Computed values

GeSSb₄Te₆ (P3̄m1) by DFT-r2SCAN => electron effective mass m* 0.12 mₑ
CsLiTe₂Zn (P3m1) by DFT-PBEsol => electron effective mass m* 0.13 mₑ